DFT results

DFT-r2SCAN run on HfTiPt2 (Amm2) finished: enthalpy of formation = -1.08 eV atom⁻¹